DFT results

| compound | case | method | remark | length of the shortest oxygen–hydrogen bond [Å] | largest bond length d(O–H) [Å] | interatomic distance between bonded O and Hf atoms [Å] | H-to-acceptor separation in the H bond donated to oxygen [Å] | H-to-acceptor separation in the H bond donated to sulfur [Å] |
|---|---|---|---|---|---|---|---|---|
| amorphous HfO2 with 6.7 OH per nm² | surface O atom (bonded to 2 H and Hf; donating an H bond to O, donating an H bond to S; 0.3 Å above the adsorbate-free surface's top heavy atom) beside reacted SOCl2 (split into ClO2S (with O from the slab, on Hf) and Cl (on Hf)), coverage 0.84 per nm² | r2SCAN+rVV10 | one small patch, and a learned potential made the glass; other products may be lower | 0.97 | 1.00 | 2.22 | 1.55 | 2.64 |